DFT-r2SCAN predicts that Ti$_2$Ru$_3$PtAl$_2$ (#123) has a phonon-induced electrical resistivity parallel to the basal plane at 300 K of 15.30 uOhm cm, a ρ$_{ph}$(300 K) along c of 46.46 uOhm cm, an EPC constant λ of 0.203 and an electronic mean free path at T = 300 K of 16.93 nm.
DFT-r2SCAN predicts that Mg$_4$ZnSn (#123) has a phonon-induced electrical resistivity parallel to the basal plane at 300 K of 9.888 uOhm cm, a ρ$_{ph}$(300 K) along c of 12.15 uOhm cm, an EPC constant λ of 0.264 and an electronic mean free path at T = 300 K of 17.08 nm.
DFT-r2SCAN gives Ta$_4$WC$_2$N$_3$ (#156) a phonon-induced electrical resistivity parallel to the basal plane at 300 K of 17.87 uOhm cm, a ρ$_{ph}$(300 K) along c of 476.1 uOhm cm, an EPC constant λ of 0.265 and an electronic mean free path at T = 300 K of 8.955 nm.
DFT-r2SCAN predicts that TiNbGe (#129) has a phonon-induced electrical resistivity parallel to the basal plane at 300 K of 16.97 uOhm cm, a ρ$_{ph}$(300 K) along c of 48.10 uOhm cm, an EPC constant λ of 0.320 and an electronic mean free path at T = 300 K of 6.226 nm.
DFT-r2SCAN gives ordered Nb$_2$CSi$_{0.5}$Sn$_{0.5}$ (#187) (on the lattice of Hf4C2SiSn) a phonon-induced electrical resistivity parallel to the basal plane at 300 K of 32.32 uOhm cm, a ρ$_{ph}$(300 K) along c of 120.0 uOhm cm, an EPC constant λ of 0.799 and an electronic mean free path at T = 300 K of 3.612 nm.
DFT-r2SCAN predicts that SrAu$_2$MgSn (#119) has a phonon-induced electrical resistivity parallel to the basal plane at 300 K of 25.15 uOhm cm, a ρ$_{ph}$(300 K) along c of 26.58 uOhm cm, an EPC constant λ of 0.495 and an electronic mean free path at T = 300 K of 6.063 nm.
DFT-r2SCAN predicts that TaNbMo$_3$ (#107) has a phonon-induced electrical resistivity parallel to the basal plane at 300 K of 5.415 uOhm cm, a ρ$_{ph}$(300 K) along c of 7.241 uOhm cm, an EPC constant λ of 0.312 and an electronic mean free path at T = 300 K of 15.45 nm.
DFT-r2SCAN gives BaMg$_2$AgZn (#107) a phonon-induced electrical resistivity parallel to the basal plane at 300 K of 21.30 uOhm cm, a ρ$_{ph}$(300 K) along c of 26.94 uOhm cm, an EPC constant λ of 0.492 and an electronic mean free path at T = 300 K of 6.721 nm.
DFT-r2SCAN gives Hf$_2$PdAu$_3$ (#99) a phonon-induced electrical resistivity parallel to the basal plane at 300 K of 14.18 uOhm cm, a ρ$_{ph}$(300 K) along c of 123.3 uOhm cm, an EPC constant λ of 0.203 and an electronic mean free path at T = 300 K of 12.67 nm.
DFT-PBEsol predicts that CuInSn (P63mc) (on the lattice of AuInSn) has a phonon-induced electrical resistivity parallel to the basal plane at 300 K of 21.25 uOhm cm, a ρ$_{ph}$(300 K) along c of 26.89 uOhm cm, an EPC constant λ of 0.971 and an electronic mean free path at T = 300 K of 4.668 nm.
DFT-PBEsol predicts that ordered Hf$_{0.75}$Zr$_{0.25}$C (#139) has a phonon-induced electrical resistivity parallel to the basal plane at 300 K of 14.97 uOhm cm, a ρ$_{ph}$(300 K) along c of 14.60 uOhm cm, an EPC constant λ of 0.177 and an electronic mean free path at T = 300 K of 22.62 nm.
DFT-r2SCAN predicts that NbS (#187) has a phonon-induced electrical resistivity parallel to the basal plane at 300 K of 23.57 uOhm cm, a ρ$_{ph}$(300 K) along c of 13.04 uOhm cm, an EPC constant λ of 0.604 and an electronic mean free path at T = 300 K of 4.606 nm.